Formula; Symmetry; System; Theory; Remark; Result
NaSb2Te4Tl; P-1, No. 2; neutral thallium on the tellurium site (Tl_Te) (next to 2 Na, 3 Sb and 1 Tl), 32-atom host supercell; HSE; doubtful; total spin moment per cell 1 Bohr magnetons
AlAsGa2P2; P3m1, No. 156; neutral missing arsenic atom (v_As), 24-atom host supercell; GGA-PBEsol; doubtful: the moment doesn't fit the electron count, so bands are partly filled on this k-mesh; "total spin moment per cell 0.850 Bohr magnetons; maximum local spin moment 0.064 Bohr magnetons"
Cs2H6Pt; Fm-3m, No. 225; chromium on the platinum site (Cr_Pt), substitution level 1/4; GGA-PBEsol; -; "total spin moment per cell 2 Bohr magnetons; maximum local spin moment 1.948 Bohr magnetons"
demicheleite-(I) (bismuth sulfide iodide); -; neutral missing bismuth atom (v_Bi), 24-atom host supercell; r²SCAN; -; "total spin moment per cell 0.999 Bohr magnetons; maximum local spin moment 0.179 Bohr magnetons"
WMoO6; P4mm; V substituting for W, 1 in 4; AM05+U; doubtful; "total spin moment per cell 0.102 Bohr magnetons; maximum local spin moment 0.009 Bohr magnetons"
CdO4Zn3; P3m1, No. 156; neutral missing cadmium atom (v_Cd) (site 2 of 2), 48-atom host supercell; r2SCAN+D3(BJ); doubtful: the moment doesn't fit the electron count, so bands are partly filled on this k-mesh; "total spin moment per cell 1.726 Bohr magnetons; maximum local spin moment 0.417 Bohr magnetons"
3R-silver indium oxide; -; neutral silver on the indium site (Ag_In), 28-atom host supercell; GGA-PBE; -; "total spin moment per cell 2 Bohr magnetons; maximum local spin moment 0.628 Bohr magnetons"
Al3GaIn2P6; Cm, No. 8; neutral missing phosphorus atom (v_P) (site 4 of 4), 36-atom host supercell; GGA-PBE; doubtful; "total spin moment per cell 0.443 Bohr magnetons; maximum local spin moment 0.035 Bohr magnetons"
GeO6Si2; C2, No. 5; indium on the germanium site (In_Ge), substitution level 1/4; r²SCAN; -; "total spin moment per cell 1 Bohr magnetons; maximum local spin moment 0.140 Bohr magnetons"
NiFeSb; R3m; neutral Sb vacancy, 24-atom cell; AM05+U; doubtful: the moment doesn't fit the electron count, so bands are partly filled on this k-mesh; "total spin moment per cell 0.529 Bohr magnetons; maximum local spin moment 3.486 Bohr magnetons"
Ge5N8Si; Pm, No. 6; neutral missing nitrogen atom (v_N) (site 3 of 8), 28-atom host supercell; GGA-PBEsol; doubtful; "total spin moment per cell 0.165 Bohr magnetons; maximum local spin moment 0.028 Bohr magnetons"
HSeY; P-6m2, No. 187; zirconium on the yttrium site (Zr_Y), +0.5% biaxial strain in the (0001) plane (indexed on the ordered cell), 1 in 8; TPSS; doubtful; "total spin moment per cell 0.001 Bohr magnetons; maximum local spin moment 0.000 Bohr magnetons"
GaIn3SSe3; P3m1, No. 156; mercury on the gallium site (Hg_Ga), substitution level 1/4; r2SCAN+D3(BJ); doubtful: the moment doesn't fit the electron count, so bands are partly filled on this k-mesh; "total spin moment per cell 0.556 Bohr magnetons; maximum local spin moment 0.036 Bohr magnetons"
CrNaSe2; R-3m, No. 166; magnesium on the chromium site (Mg_Cr), Mg doping level: 14.3%; LDA; -; "total spin moment per cell 17.02 Bohr magnetons; maximum local spin moment 2.747 Bohr magnetons"
NbVO5; Cc; neutral V vacancy, 28-atom cell; GGA-PBE; -; "total spin moment per cell 0.999 Bohr magnetons; maximum local spin moment 0.426 Bohr magnetons"
GeSi3; Cm, No. 8; neutral missing silicon atom (v_Si) (site 1 of 9), 36-atom host supercell; GGA-PBE; doubtful; "total spin moment per cell 0.445 Bohr magnetons; maximum local spin moment 0.102 Bohr magnetons"
Ag2Cl6Re; R-3, No. 148; neutral missing rhenium atom (v_Re), 36-atom host supercell; GGA-PBEsol; not the ground state; "total spin moment per cell 5 Bohr magnetons; maximum local spin moment 1.539 Bohr magnetons"
lead zirconate titanate 50/50; P4mm, No. 99; nitrogen on the oxygen site (N_O) (next to 1 Ti), N doping level: 16.7%; LDA; -; "total spin moment per cell 1 Bohr magnetons; maximum local spin moment 0.681 Bohr magnetons"
Ge3O8Si; P2/m, No. 10; neutral missing germanium atom (v_Ge) (site 1 of 2), 48-atom host supercell; GGA-PBE; doubtful: the moment doesn't fit the electron count, so bands are partly filled on this k-mesh; "total spin moment per cell 3.567 Bohr magnetons; maximum local spin moment 0.272 Bohr magnetons"
CdO; Fm-3m; P substituting for O, 1 in 16; LDA; doubtful: the moment doesn't fit the electron count, so bands are partly filled on this k-mesh; "total spin moment per cell 0.852 Bohr magnetons; maximum local spin moment 0.131 Bohr magnetons"
LuO3Y; P-3m1, No. 164; calcium on the lutetium site (Ca_Lu), substitution level 1/6; GGA-PBEsol; doubtful: a missing or small moment may come from starting with too little spin, or none; "total spin moment per cell 0.001 Bohr magnetons; maximum local spin moment 0.000 Bohr magnetons"
calcite-type indium orthoborate; R-3c, No. 167; neutral missing boron atom (v_B), 40-atom host supercell; GGA-PBEsol; -; "total spin moment per cell 3 Bohr magnetons; maximum local spin moment 0.740 Bohr magnetons"
lithium nitride hydride; I41/a, No. 88; carbon on the nitrogen site (C_N), substitution level 1/10; r2SCAN+D4; -; "total spin moment per cell 1 Bohr magnetons; maximum local spin moment 0.483 Bohr magnetons"
manganese(II) chromite; I41md, No. 109; sulfur on the oxygen site (S_O) (site 1 of 2), substitution level 1/16; revPBE; -; "total spin moment per cell 0.000 Bohr magnetons; maximum local spin moment 3.771 Bohr magnetons"